Crystal & Space group & Theory & Remark & Θ_D (elastic) [K] \\
\hline
L12 Pt3Sn & Pm-3m, No. 221 & PBE & - & 242.7 \\
ScGa2AlO6 & R3, No. 146 & PBEsol & - & 665.7 \\
CdFeSSe & Cm, No. 8 & SevenNet-l3i5 (machine-learned potential) & doubtful & 181.0 \\
Ce2HfO6 & Immm, No. 71 & MACE-MPA-0 (machine-learned potential) & - & 408.6 \\